| compound | symmetry | system | theory | remark | surface energy [J/m2] |
|---|---|---|---|---|---|
| orthorhombic Nb5Ni intermetallic | #65 | (010) surface plane, 13.2 Å film | DFT (PBEsol) | - | 2.58 |
| SrH2PbO2Br2 | Cm | (010) surface, 6.0 Å film | TM | doubtful: it includes the strain energy of another functional's geometry | 0.56 |
| orthorhombic Y2PdCuAl4 intermetallic | #38 | (010) surface plane, 8.5 Å film | PET-OMAD-S (machine-learned potential) | - | 1.45 |
| tetragonal Hf2PdAu3 intermetallic | #99 | (110) surface plane, 7.4 Å film | DFT (PBEsol) | - | 1.56 |